Calculated properties

Formula  Space group  Case  Method  Remark  Result  observed
Tm2Si2O7  C2/m  -  HSE06  4f levels left out  computed electronic band gap 6.65 eV  -
CaHf3N4  #12  -  r2SCAN  -  formation energy from the elements -1.86 eV per atom  -
Ni4Si  #87  (310) facet, spin-unpolarized  r2SCAN  -  vacuum work function 4.89 eV  -
BaZnMoF7  #14  -  time-dependent r2SCAN  -  main peak position of the TDDFT energy-loss function 26.4 eV  -
shandite Ni3Sn2S2  -  -  r2SCAN+rVV10  -  ρ_calc 7.08 g/cm³; decomposition energy ΔE_d (compound minus competing phases) 3 meV/atom; cohesive energy per atom 4.39 eV per atom; density of states at the Fermi level 0.40 per eV per atom  density = 6.97 g/cm³ (rhombohedral, calculated from X-ray cell)
Sc4TaRu5  #123  (105) facet  r2SCAN  -  surface energy σ 2.24 J m-2  -
Zr6FeBi2  #189  -  PBEsol  -  bulk modulus K 114 GPa  -
KAlSb4  #62  -  strained cells' levels (r2SCAN, without spin-orbit coupling)  -  hole deformation potential Ξ_h 2.7 eV  -
VCoAs  #62  -  r2SCAN  -  bulk modulus K 171 GPa  -
Th4CN3  #139  -  Eliashberg theory (on r2SCAN's linear response, with PBEsol's spin-orbit correction)  -  Sommerfeld coefficient γ (r2SCAN, SOC-corrected where applicable) 14.90 mJ/(mol K²); anisotropic Eliashberg Tc with the r2SCAN functional (incl. SOC correction, if any) 10.1 K; electron-phonon coupling constant λ 0.80; T_c (isotropic Migdal–Eliashberg) 10.0 K; r2SCAN pairing gap variation over the Fermi surface, with spin-orbit correction if any 29 %; London magnetic penetration depth of the defect-free crystal (r2SCAN plus any SOC correction) 47 nm  -
Ba3Lu2MoO9  P-3m1  -  r2SCAN  -  formation energy from the elements -3.21 eV per atom  -
Ge8Te7Se  R3m  -  Boltzmann equation in r2SCAN+rVV10  -  max/min LTC anisotropy at 300 K (DFT-r2SCAN + BTE) 1.59; r2SCAN BTE phonon thermal conductivity κ_ph in the direction of poorest heat conduction at 300 K 1.74 W m-1 K-1; mean relative phonon linewidth at 300 K (BTE, r2SCAN) 1.72 %; mean phonon thermal conductivity κ_ph at 300 K calculated using r2SCAN with van der Waals corrections 2.43 W m-1 K-1  -
Ba2CeCu4O8  #65  -  r2SCAN+U  -  ρ_calc 6.44 g/cm³; decomposition energy ΔE_d (compound minus competing phases) 29 meV/atom; density of states at the Fermi level 0.14 per eV per atom  -
ordered Mg0.5Cd0.5GeP2  #82  -  AMSET without the carriers' screening of phonons (r2SCAN's bands fitted to HSE06's, with spin-orbit coupling)  -  relative contribution of polar optical phonons to electron scattering in the pure crystal at 600 K 93 %; n-type power factor anisotropy at 600 K (AMSET, best-axis peak over worst-axis value at the same doping) 1.1; (S²σ)_max along the best-performing axis (n-type, T = 600 K, AMSET) 53.0 μW/(cm K²); σ (AMSET, n_e = 10¹⁹ cm⁻³, T = 600 K) 119 S/cm; electron mobility at n = 10¹⁹ cm⁻³ and 600 K (AMSET) 74 cm2/V·s  -
Mg2ZnTe3  #9  gap: own, wavelength: 589, thickness: 500  r2SCAN with independent particles and HSE06's gap, where absorption reaches 1 per μm  -  threshold energy hν for an absorption coefficient of 1 per micron 2.89 eV  -
Co7Ge  #25  -  r2SCAN  -  modulus of rigidity 84 GPa; E 222 GPa  -
NdBi2O4Cl  #123  carriers: electrons  HSE06  without spin-orbit coupling  minimum direct CB1–CB2 splitting near the CBM (HSE06, up to 5 eV) 2.31 eV  -
B3 beryllium sulfide  -  -  Boltzmann equation in r2SCAN  -  off-diagonal share of κ_lat at 300 K with the r2SCAN meta-GGA 0.50 %; max/min LTC anisotropy at 300 K (DFT-r2SCAN + BTE) 1.00; r2SCAN BTE phonon thermal conductivity κ_ph in the direction of poorest heat conduction at 300 K 149.82 W m-1 K-1; mean relative phonon linewidth at 300 K (r2SCAN) 0.3 %; lattice thermal conductivity (κ_xx + κ_yy + κ_zz)/3 at 300 K (r2SCAN, BTE) 149.82 W m-1 K-1  -
Cu2CdGeTe2S2  C2  -  HSE06  -  formation energy from the elements -0.39 eV per atom  -
Na4Ni3Sb2O10  #12  (010) facet  r2SCAN+U  -  surface energy σ 1.03 J m-2  -
Lu2NiMnO6  P21/c  -  HSE06  without scattering by spins  κ_ph(300 K) along a from HSE06 Boltzmann transport calculations 6.07 W m-1 K-1; κ_ph,b (300 K, HSE06 BTE) 6.33 W m-1 K-1; lattice thermal conductivity along the c axis at 300 K (BTE, HSE06) 5.54 W m-1 K-1; isotropic average of κ_l at 300 K in the absence of isotopic disorder (HSE06 Boltzmann transport calculation) 6.04 W m-1 K-1; HSE06 BTE lattice thermal conductivity κ_L in the best-conducting direction at 300 K 6.33 W m-1 K-1  -
BiO2 (bismuth dioxide)  #15  (110) facet  r2SCAN  may be polar  surface energy σ 1.06 J m-2  -
HfNb3C4  #166  -  r2SCAN  -  total magnetic moment per atom 0.00 μ_B/atom  -
Hf5O2N5  #12  (31-3) facet  r2SCAN  -  vacuum work function 2.69 eV  -
KZn2(BO3)Cl2  #155  -  TASK  -  computed TASK lowest direct band gap minus fundamental band gap 0.42 eV  -
MgTiIn2  #123  (102) facet  r2SCAN+rVV10  -  vacuum work function 4.04 eV  -
Ag2CuPO4  P1  -  self-consistent phonons (a learned potential corrected by r2SCAN, on DFT's structure as the potential relaxed it when warm)  -  onset temperature of phonon stability (SCPH, ML potential corrected to r²SCAN) 0.0 K; σ^A (300 K, SCPH, r2SCAN-corrected MLIP, no zero-point motion) 0.27; SCPH static frequency of the lowest cell-doubling phonon at 300 K with an r2SCAN-corrected MLIP 25 1/cm; static ω(Γ) of the lowest optical branch at T = 300 K (SCPH, ML potential corrected to r2SCAN) 53 1/cm; lowest optical phonon frequency at q = 0 in the static limit, if the mode is polar, at 300 K from SCPH with a machine-learned potential corrected to r2SCAN 53 1/cm; lowest static mode wavenumber in the superlattice at 300 K from SCPH using an r2SCAN-corrected machine-learned force field 25 1/cm  -
stannite Cu2ZnSiTe4  #121  -  strained cells' levels (r2SCAN, without spin-orbit coupling)  -  hole deformation potential Ξ_h 2.2 eV  -
Sr4As2O  #139  (001) facet  r2SCAN+rVV10  -  surface energy σ 0.66 J m-2  -
ScHfN2  #194  start: r²SCAN  G0W0@r2SCAN  -  G0W0 quasiparticle lifetime of electrons 2 eV above the Fermi level 7.5 fs; G₀W₀ IMFP for 2 eV electrons 2.6 nm; G0W0 hole lifetime at 2 eV 7.8 fs; hot-hole inelastic mean free path λ_h at 2 eV from one-shot GW 3.4 nm; G₀W₀ IMFP for 5 eV electrons 0.7 nm  -
MnFe3Nb8O24  #3  -  r2SCAN+U  -  minimum optical vibrational frequency 69 1/cm  -
CaAuP  P63/mmc  -  PBEsol  -  ρ_calc 7.33 g/cm³; decomposition energy ΔE_d (compound minus competing phases) -95 meV/atom; density of states at the Fermi level 0.12 per eV per atom  -